Simulation summary

At the PBE0-D3(BJ)//ωB97X-D3(BJ) level, the dissociative (e,2e) reaction of gas-phase BOBr leading to neutral BBr and the O⁺ ion (remark: not checked against measurements) shows a thermochemical threshold at 0 K of 22.15 eV.

According to binary-encounter-Bethe (BEB) theory on Hartree-Fock orbitals with an ωB97M-V threshold, gaseous MoCp2F (name: bis(cyclopentadienyl)fluoromolybdenum) (remark: not checked against measurements; its ionization threshold is unsure; Hartree-Fock's electronic state may differ from DFT's) has a Maxwellian electron-impact ionization rate coefficient at Te = 2 eV of 1.4e-15 m³/s, a Maxwellian electron-impact ionization rate coefficient at Te = 3 eV of 8e-15 m³/s, a Maxwellian electron-impact ionization rate coefficient at Te = 5 eV of 4.1e-14 m³/s and a Maxwellian electron-impact ionization rate coefficient at Te = 10 eV of 1.9e-13 m³/s.